BN (F-43m), C on N's site, charge 0, spin 1/2, about C3v symmetry, nucleus: B with 4 N at 1.56 to 1.57 Å, 2.91 Å from the atom with the most spin, mean of 3 alike by PBEsol on HSE06 geometries -> isotropic ¹¹B hyperfine coupling a -2.63 MHz, axial ¹¹B hyperfine coupling b (A∥ = a + 2b) 0.42 MHz, quadrupole coupling eQVzz/h of ¹¹B 0.10 MHz, net spin on the atom (in its Voronoi cell) -0.001 electrons